Calculated properties

the aqueous conversion of [TaO(C2H4NO2)(OH)3]⁻ (distorted octahedral, singlet, ligand bound by 1 amine N and 1 carboxyl O) to [Ta(C2H4NO2)(OH)5]⁻ (pentagonal bipyramidal, singlet, ligand bound by 1 amine N and 1 carboxyl O) (balanced by liquid water; ligand, in any protonation state: glycinate) was studied in ωB97M-V/SMD//B3LYP-D4 with no outer waters (remark: not checked against measurements), where its standard Gibbs energy difference (products − reactants) at 25 °C equals 20.1 kJ mol⁻¹.
Within ωB97M-V/SMD//B3LYP-D4 with no outer waters, the aqueous conversion of [Ga(C2HO4)(H2O)5]²⁺ (octahedral, singlet, ligand bound by 1 carboxyl O, protonated at carboxyl O) to [Ga(C2HO4)(H2O)4]²⁺ (octahedral, singlet, ligand bound by 2 carboxyl O, protonated at carboxyl O) (balanced by liquid water; ligand, in any protonation state: oxalate) (remark: not checked against measurements) is found to have a standard Gibbs energy difference (products − reactants) at 25 °C of -1.0 kJ mol⁻¹.
Within LC-ωPBE-D3(BJ)/SMD//B3LYP-D4 with no outer waters, the aqueous conversion of [VO(C2H3O2)(OH)2(H2O)] (distorted octahedral, singlet, ligand bound by 2 carboxyl O) to [VO2(C2H3O2)(H2O)] (trigonal bipyramidal, singlet, ligand bound by 2 carboxyl O) (balanced by liquid water; ligand, in any protonation state: acetate) (remark: not checked against measurements) is found to have a standard Gibbs energy difference (products − reactants) at 25 °C of -3.4 kJ mol⁻¹.
the aqueous conversion of [Pb(H3SiO4)(H2O)3]⁺ (distorted seesaw, singlet, ligand bound by 1 O, protonated at O ×3) to [Pb(H3SiO4)(H2O)2]⁺ (trigonal pyramidal, singlet, ligand bound by 1 O, protonated at O ×3) (balanced by liquid water; ligand, in any protonation state: silicate) was studied in ωB97M-V/SMD//B3LYP-D4 with no outer waters (remark: not checked against measurements), where its standard Gibbs energy difference (products − reactants) at 25 °C equals -3.9 kJ mol⁻¹.
Within LC-ωPBE-D3(BJ)/SMD//B3LYP-D4 with no outer waters, the aqueous conversion of [NbOCl(OH)3(H2O)]⁻ (distorted octahedral, singlet) to [NbOCl(OH)3]⁻ (square pyramidal, singlet) (balanced by liquid water) (remark: not checked against measurements) is found to have a standard Gibbs energy difference (products − reactants) at 25 °C of -4.3 kJ mol⁻¹.
Within LC-ωPBE-D3(BJ)/SMD//B3LYP-D4 with no outer waters, the aqueous conversion of [MoF3(OH)3]²⁻ (octahedral, triplet) to [MoOF3(OH)]²⁻ (trigonal bipyramidal, singlet) (balanced by liquid water) (remark: not checked against measurements; a species may have a lower form) is found to have a standard Gibbs energy difference (products − reactants) at 25 °C of 60.2 kJ mol⁻¹.
the aqueous conversion of [Co(NH3)3(H2O)3]²⁺ (octahedral, quartet) to [Co(NH3)3(H2O)2]²⁺ (trigonal bipyramidal, quartet) (balanced by liquid water) was studied in PBE0-D3(BJ)/SMD//B3LYP-D4 with no outer waters (remark: not checked against measurements), where its standard Gibbs energy difference (products − reactants) at 25 °C equals 2.9 kJ mol⁻¹.
Within ωB97M-V/SMD//B3LYP-D4 with no outer waters, the aqueous conversion of [NbO(NO3)(OH)2(H2O)2] (distorted octahedral, singlet, ligand bound by 1 O) to [NbO(NO3)(OH)2(H2O)] (octahedral, singlet, ligand bound by 2 O) (balanced by liquid water; ligand, in any protonation state: nitrate) (remark: not checked against measurements) is found to have a standard Gibbs energy difference (products − reactants) at 25 °C of -0.3 kJ mol⁻¹.